Crystal; Space group; Method; Result
Li2Ba2Pb7(P4O13)2(P2O7)2; P-1, no. 2; DFT (r2SCAN); "average Bader charge of Li 0.91 e; average Bader charge of Ba 1.71 e; average Bader charge of Pb 1.56 e; average Bader charge of P 3.86 e; average Bader charge of O -1.56 e"
Mn2Ir5SiB2; P4/mbm, no. 127; DFT (r2SCAN); "average Bader charge of Mn 1.07 e; average Bader charge of Ir -0.72 e; average Bader charge of Si 1.18 e; average Bader charge of B 0.15 e"